First-principles data

Crystal  Case  Theory  Remark  ICOHP_avg(Cl–La) for introduced Cl bound to 4 La (the highest of them more than 0.6 Å above that Cl) [eV]  Average order of the Cl–La bonds as given by ICOBI for introduced chlorine (coordinated by 4 La, at least one exceeding its height by more than 0.6 Å)
hexagonal La2O3(0001), clean at the outset, after O→Cl exchange of 7.5 O per nm² with 2 Cl per O removed  in-plane supercell area: 1.20 nm2  r2SCAN+rVV10  a rebuilt layer, which a real surface needn't reach; from a provisional projection  -1.79  0.26